When PbTaF7 (space group P21/m) is calculated with HSE06, the theoretical band gap is 6.8 eV.